VCO3 (No. 167) / PBE / computed energy band gap: 1.02 eV
SnSe (No. 164) / HSE06 / computed energy band gap: 0.00 eV; vs experimental value: SnSe (phase not stated): band gap = 0.9 eV (indirect, bulk)
Cs3Zn4Sb5O18 (No. 190) / HSE06 / computed energy band gap: 3.75 eV
Nb3Sb2Te5 (No. 217) / HSE06 / computed energy band gap: 1.26 eV
Cs5I4Br (No. 166) / HSE06 / computed energy band gap: 5.04 eV
KNa2Au3As2 (No. 166) / HSE06 / computed energy band gap: 0.58 eV
NaPF6 (P-31c) / HSE06 / computed energy band gap: 10.04 eV
KCaBi (No. 216) / r2SCAN / computed energy band gap: 1.64 eV